Simulation summary

vdW-DF-cx predicts that Hf2Nb2C2PN (No. 139) (remark: doubtful: the cell and its end members may not have kept one structure) has an enthalpy of mixing ΔH_mix from the P4/mmm end members HfNbCN and HfNbCP of 56.92 meV atom⁻¹.